Calculated properties

Crystal; Space group; System; Theory; Volume [Å³/atom]
Cr₂CN; P6̄m2; -1.5% axial strain in the [0001] direction; SevenNet-l3i5 (machine-learned potential); 8.4